First-principles data

* La3FeIn (Pm-3m): r²SCAN Voigt-Reuss-Hill Poisson ratio ν_VRH 0.293, polycrystalline P-wave velocity 3.486 km s⁻¹, polycrystalline transverse sound velocity 1.887 km s⁻¹, Debye temperature (elastic) 204.2 K
* W3Pb (Pm-3n): GGA-PBEsol Voigt-Reuss-Hill Poisson ratio ν_VRH 0.333, polycrystalline P-wave velocity 4.480 km s⁻¹, polycrystalline transverse sound velocity 2.241 km s⁻¹, Debye temperature (elastic) 290.9 K